Computed values

We ran r2SCAN+DMFT at 600 K with a fixed double counting on NaMn4N4 in I4/m (double counting: fixed, bands: r2scan, kelvin: 600) and found that its magnetic-ion contribution to the states at the poorer edge of the DMFT gap (0 if there is no gap or a wide band sets it) is 0.00 %.